Simulation summary

At the r2SCAN+U level, Fe3(SO4)4·2H2O in #14 shows an E_f of -1.51 eV atom⁻¹.
At the r2SCAN+rVV10 level, Sr6ZrSe8 in #225 shows a V/N of 31.2 Å3/atom.
According to DFT (r2SCAN), cubic BaF2 in Fm-3m has a D_calc of 4.90 g/cm^3, an energy relative to competing phases of -848 meV per atom and a crystal binding energy relative to isolated atoms of 5.45 eV atom⁻¹. Experimentally, it has a density of 4.89 g/cm³ (printed as specific gravity) and a cohesive energy of 366.7 kcal/mol.
At the the RPA on a second structure type (on r2SCAN's orbitals) level, half-Heusler LiZnSb shows a random phase approximation (RPA) energy difference, ZrBeSi prototype minus this structure of 104 meV per atom and an abs(ΔE_RPA) vs. the ZrBeSi-type phase of 104 meV per atom.
According to G0W0@r2SCAN, calcite-type ScBO3 in #167 has a lowest direct r2SCAN+G0W0 bandgap of 7.60 eV and a direct QP gap minus fundamental QP gap (G_0W_0 from r2SCAN) of 0.00 eV.
According to derived from the RPA on formation and cohesion (on r2SCAN's orbitals), KIrF6 in #148 has a ΔE_f per F atom (RPA) of -2.54 eV.
At the DFT (r2SCAN) level, scheelite-type KReO4 shows a net magnetic moment μ of 0.00 μB/atom.
According to DFT (r2SCAN), the KCu2S3(111) surface in #63 has a specific surface energy of 0.33 J/m2.